Computed values

hexagonal VMoS2Se2 (space group P-6m2, no. 187), iodine-on-sulfur substitution (I_S), 1/8 substitution
functional: PBE+D3(BJ)
substitution energy E_sub: 0.3 eV

tetragonal TiHfN2 (space group P4/mmm, no. 123), zirconium-on-hafnium substitution (ZrHf), 1/8 substitution
functional: MACE-MPA-0 (machine-learned potential)
substitution energy E_sub: 0.4 eV

hexagonal GeSb4Te7 (space group P-3m1), Pb substituting for Sb (site 2 of 2), 1 in 16
functional: LDA
remark: doubtful: it includes the strain energy of another functional's geometry
substitution energy E_sub: -0.4 eV

TiWCo6 (space group P4/mmm), Hf substituting for Ti, 1 in 4
functional: PET-MAD-S 1.6 (machine-learned potential)
substitution energy E_sub: 0.4 eV

tetragonal HgCuBa2S4 (space group P4/mmm, no. 123), phosphorus-on-sulfur substitution (PS) (5-fold site), 1/16 substitution
functional: r2SCAN
substitution energy E_sub: 2.3 eV

monoclinic Sn2Si3C2Ge3 (space group Cm, no. 8), indium-on-tin substitution (InSn) (3-fold site), 1/6 substitution
functional: r2SCAN
substitution energy E_sub: -0.5 eV

trigonal TiHf2C3 (space group P-3m1, no. 164), zirconium-on-titanium substitution (ZrTi), 1/4 substitution
functional: PET-OMat-S (machine-learned potential)
substitution energy E_sub: -0.1 eV

orthorhombic AlIn5As4P2 (space group Pmm2, no. 25), tin-on-indium substitution (SnIn) (site 2 of 3), 1/10 substitution
functional: r2SCAN
remark: doubtful
substitution energy E_sub: 1.2 eV

rhombohedral Al2MgO4 (space group R3m, no. 160), nitrogen-on-oxygen substitution (NO) (site 2 of 4), 1/16 substitution
functional: LDA
remark: doubtful: it includes the strain energy of another functional's geometry
substitution energy E_sub: 6.2 eV

rock-salt LiCl (space group Fm-3m), Pb substituting for Li, 1 in 16
functional: PET-OMat-S (machine-learned potential)
substitution energy E_sub: 4.4 eV

trigonal Sn3Ge2Si (space group P3m1, no. 156), antimony-on-silicon substitution (SbSi), 1/4 substitution
functional: PET-OMat-S (machine-learned potential)
substitution energy E_sub: 0.0 eV

tetragonal Hf2SiAs3 (space group P-4m2, no. 115), lead-on-arsenic substitution (PbAs) (8-fold site), 1/12 substitution
functional: PBEsol
substitution energy E_sub: 2.3 eV